Computed values

Crystal & System & Functional & Remark & lg of the substrate-to-substrate uptake rate ratio, Pt(111) divided by SiO2, T = 150 °C & lg of the substrate-to-substrate uptake rate ratio, Pt(111) divided by SiO2, T = 250 °C & lg of the substrate-to-substrate uptake rate ratio, Pt(111) divided by SiO2, T = 350 °C \\
\hline
clean Pt(111) vs. amorphous SiO2 with 4.1 OH/nm² & initial uptake of bis(tert-butylimido)bis(dimethylamido)molybdenum with no inhibitor, precursor partial pressure 10 Pa & transition-state theory on r2SCAN+rVV10 (no better than guessing on published processes) & this method missed its lab check on sticking probabilities; first steps on ideal surfaces, not a film's selectivity; one patch of a glass that a learned potential made; the slab has a lower form; this approach missed its lab check on selectivity; uptake on Pt(111) may be too high; uptake on SiO2 may be too high & 0.0 & 0.0 & 0.0 \\